Q: What does WC give for the (11-20) facet of Hg₂SSe [P3m1, no. 156] (film 8.5 angstroms in thickness)?
A: The theoretical E_gap is 0.88 eV.

Q: What does DFT (r2SCAN) give for InAl₂YN₄ [P2/m, no. 10]?
A: The hole effective mass m_h* harmonically averaged over directions is 0.594 m_0.